DFT results

## half-Heusler PdScSb (100) surface (#216), terminated by Pd over ScSb
DFT-r2SCAN results
work function: 3.5 eV

## MnSiN2 (#33), paired Mn-on-Si and Si-on-Mn antisites, charge: 0
DFT-r2SCAN results
energy to exchange two nearby atoms: 2.67 eV